When the reaction TiCl4 → TiCl3* + Cl* at a full inhibitor layer of acetylacetone (enol) (bound by Hacac → C5H7O2* + ½ H2; 2.5 per nm²), less one molecule per cell, on bare Ru(0001) (1.57 nm² cell, gas at 10 Pa) is calculated with transition-state theory on optB88-vdW//r²SCAN+rVV10 (remark: not checked against measurements; from a constrained structure, not a true saddle; other bonds change too; with estimated vibrations), the lg(r_net / s⁻¹) per site, competing pathways excluded, T = 150 °C is 4.3, the lg(r_net / s⁻¹) per site, competing pathways excluded, T = 250 °C is 3.9 and the lg(r_net / s⁻¹) per site, competing pathways excluded, T = 350 °C is 1.5.
We ran transition-state theory on optB88-vdW//r²SCAN+rVV10 on the reaction [C2H5O]* + Ru(EtCp)2 → EtCp* + [C2H5O]Ru(EtCp) (Ru(EtCp)2 = bis(ethylcyclopentadienyl)ruthenium) at a full inhibitor layer of ethanol (bound by EtOH → C2H5O* + ½ H2; 6.7 per nm²) on bare TiN(100) slab (1.78 nm² cell, gas at 10 Pa) (remark: not checked against measurements; from a constrained structure, not a true saddle; the final products' energy is unknown; with estimated vibrations) and found that its lg(r_net / s⁻¹) per site, competing pathways excluded, T = 150 °C is -95.8, its lg(r_net / s⁻¹) per site, competing pathways excluded, T = 250 °C is -77.8 and its lg(r_net / s⁻¹) per site, competing pathways excluded, T = 350 °C is -65.5.
We ran transition-state theory on HSE06-D3(BJ)//r²SCAN+rVV10 on the reaction BCl3 → BCl2* + Cl* (with further changes of bonds, opening one of the surface's Si-Ge bonds) on Cl-terminated Si0.5Ge0.5(100)-(2×1) (one Cl per dimer atom) (1.22 nm² cell, gas at 10 Pa) (remark: r2SCAN+rVV10 missed its lab check on sticking probabilities; one random arrangement of the alloy; other bonds change too; the product can fall back, so it assumes a further step that takes 1 s) and found that its lg(r_net / s⁻¹) per site, competing pathways excluded, T = 150 °C is -24.2, its lg(r_net / s⁻¹) per site, competing pathways excluded, T = 250 °C is -22.1, its lg(r_net / s⁻¹) per site, competing pathways excluded, T = 350 °C is -20.7 and its lg(r_net / s⁻¹) per site, competing pathways excluded, T = 450 °C is -19.6.
When the reaction Ru(EtCp)2 → C14H17Ru* + H* (by C-H scission; Ru(EtCp)2 = bis(ethylcyclopentadienyl)ruthenium) at a full inhibitor layer of hexanethiol (bound by HexSH → C6H13S* + ½ H2; 6.1 per nm²) on bare Cu(111) slab (1.48 nm² cell, gas at 10 Pa) is calculated with transition-state theory on optB88-vdW//r²SCAN+rVV10 (remark: not checked against measurements; a surface atom is drawn up, over an unknown barrier; from a constrained structure, not a true saddle; the final products' energy is unknown; with estimated vibrations), the lg(r_net / s⁻¹) per site, competing pathways excluded, T = 150 °C is -60.5, the lg(r_net / s⁻¹) per site, competing pathways excluded, T = 250 °C is -49.0 and the lg(r_net / s⁻¹) per site, competing pathways excluded, T = 350 °C is -41.2.
When the reaction [C4H9O3P]H* + MoOCl4 → [C4H9O3P]MoOCl3* + HCl at a full inhibitor layer of butylphosphonic acid (bound by BuPO3H2 + OH* → PC4H10O3* + H2O; 5.4 per nm²), less one molecule per cell, on amorphous Al2O3 with 7.2 OH/nm² (1.11 nm² cell, gas at 10 Pa) is calculated with transition-state theory on optB88-vdW//r²SCAN+rVV10 (remark: not checked against measurements; a chelated product may be lower; one patch of a glass that a learned potential made; the reference layer relaxed to a lower form; the slab has a lower form; with estimated vibrations), the lg(r_net / s⁻¹) per site, competing pathways excluded, T = 250 °C is -1.2, the lg(r_net / s⁻¹) per site, competing pathways excluded, T = 400 °C is -1.1 and the lg(r_net / s⁻¹) per site, competing pathways excluded, T = 550 °C is -1.0.
We ran transition-state theory on HSE06-D3(BJ)//r²SCAN+rVV10 on the reaction O-H* + Hf(MeCp)2Me(OMe) → O-Hf(MeCp)2Me* + MeOH (Hf(MeCp)2Me(OMe) = methoxo(methyl)bis(methylcyclopentadienyl)hafnium) at a full inhibitor layer of aniline (bound by aniline + OH* → C6H6N* + H2O; 4.2 per nm²) on amorphous HfO2 with 6.7 OH/nm² (1.19 nm² cell, gas at 10 Pa) (remark: not checked against measurements; a surface atom is drawn up, over an unknown barrier; from a constrained structure, not a true saddle; one patch of a glass that a learned potential made; the final products' energy is unknown; with estimated vibrations) and found that its lg(r_net / s⁻¹) per site, competing pathways excluded, T = 150 °C is -40.7, its lg(r_net / s⁻¹) per site, competing pathways excluded, T = 250 °C is -33.7 and its lg(r_net / s⁻¹) per site, competing pathways excluded, T = 350 °C is -28.9.
When the reaction OH* + Hacac → acac* + H2O (Hacac = acetylacetone (enol)) on amorphous TiO2 with 4.1 OH/nm² (1.46 nm² cell, gas at 10 Pa) is calculated with transition-state theory on optB88-vdW//r²SCAN+rVV10 (remark: r2SCAN+rVV10 missed its lab check on sticking probabilities; one patch of a glass that a learned potential made; with estimated vibrations), the lg(r_net / s⁻¹) per site, competing pathways excluded, T = 150 °C is 3.4, the lg(r_net / s⁻¹) per site, competing pathways excluded, T = 250 °C is 3.2, the lg(r_net / s⁻¹) per site, competing pathways excluded, T = 350 °C is 3.0 and the lg(r_net / s⁻¹) per site, competing pathways excluded, T = 450 °C is 2.8.
We ran transition-state theory on optB88-vdW//r²SCAN+rVV10 on the reaction TaCl5 → TaCl4* + Cl* at a full inhibitor layer of aniline (bound by aniline → C6H6N* + ½ H2; 2.6 per nm²), less one molecule per cell, on bare Mo(110) slab (1.54 nm² cell, gas at 10 Pa) (remark: not checked against measurements; the product can fall back, so it assumes a further step that takes 1 s; with estimated vibrations) and found that its lg(r_net / s⁻¹) per site, competing pathways excluded, T = 250 °C is -5.4, its lg(r_net / s⁻¹) per site, competing pathways excluded, T = 400 °C is -4.2 and its lg(r_net / s⁻¹) per site, competing pathways excluded, T = 550 °C is -3.4.
When the reaction [C5H7O2]* + Ta(NMe2)5 → NMe2* + [C5H7O2]Ta(NMe2)4* (Ta(NMe2)5 = pentakis(dimethylamido)tantalum) at a full inhibitor layer of acetylacetone (enol) (bound by Hacac → C5H7O2* + ½ H2; 2.7 per nm²), less one molecule per cell, on bare W(110) slab (1.48 nm² cell, gas at 10 Pa) is calculated with transition-state theory on r²SCAN+rVV10 (remark: not checked against measurements; from a constrained structure, not a true saddle; the final products' energy is unknown; with estimated vibrations), the lg(r_net / s⁻¹) per site, competing pathways excluded, T = 150 °C is -32.2, the lg(r_net / s⁻¹) per site, competing pathways excluded, T = 250 °C is -27.3 and the lg(r_net / s⁻¹) per site, competing pathways excluded, T = 350 °C is -23.9.
We ran transition-state theory on r²SCAN+rVV10 on the reaction O-H* + Hf(NMe2)4 → O-Hf(NMe2)3* + HNMe2 (Hf(NMe2)4 = tetrakis(dimethylamido)hafnium) at a full inhibitor layer of dichlorodimethylsilane (bound by SiMe2Cl2 + H* → SiC2H6Cl* + HCl; 2.8 per nm²) on amorphous SiO2 with 4.1 OH/nm² (1.45 nm² cell, gas at 10 Pa) (remark: not checked against measurements; from a constrained structure, not a true saddle; one patch of a glass that a learned potential made; the slab has a lower form; with estimated vibrations) and found that its lg(r_net / s⁻¹) per site, competing pathways excluded, T = 150 °C is 0.3, its lg(r_net / s⁻¹) per site, competing pathways excluded, T = 250 °C is -0.8 and its lg(r_net / s⁻¹) per site, competing pathways excluded, T = 350 °C is -1.5.
We ran transition-state theory on r²SCAN+rVV10 on the reaction N-H* + Ru(EtCp)2 → N-Ru(EtCp)* + EtCpH (Ru(EtCp)2 = bis(ethylcyclopentadienyl)ruthenium) at a full inhibitor layer of butylamine (bound by BuNH2 → C4H11N*; 1.7 per nm²), less one molecule per cell, on amorphous Si3N4 with 4.3 NH2 and 4.3 NH per nm² (1.16 nm² cell, gas at 10 Pa) (remark: not checked against measurements; an unconfirmed saddle; its edge-sharing tetrahedra may be unusually reactive; one patch of a glass that a learned potential made; the separated products may be too high; the slab has a lower form; with estimated vibrations) and found that its lg(r_net / s⁻¹) per site, competing pathways excluded, T = 150 °C is -20.7, its lg(r_net / s⁻¹) per site, competing pathways excluded, T = 250 °C is -17.0 and its lg(r_net / s⁻¹) per site, competing pathways excluded, T = 350 °C is -14.5.
We ran transition-state theory on r²SCAN+rVV10 on the reaction [C2H5O]* + MoO2Cl2 → Cl* + [C2H5O]MoO2Cl at a full inhibitor layer of ethanol (bound by EtOH → C2H5O* + ½ H2; 5.4 per nm²) on bare Co(0001) slab (1.47 nm² cell, gas at 10 Pa) (remark: not checked against measurements; from a constrained structure, not a true saddle; the adsorbed precursor is ionized, so this holds only at about one per cell; the separated products may be too high; the top may be a constrained point on the way into the layer; with estimated vibrations) and found that its lg(r_net / s⁻¹) per site, competing pathways excluded, T = 250 °C is 2.9, its lg(r_net / s⁻¹) per site, competing pathways excluded, T = 400 °C is 2.3 and its lg(r_net / s⁻¹) per site, competing pathways excluded, T = 550 °C is 1.9.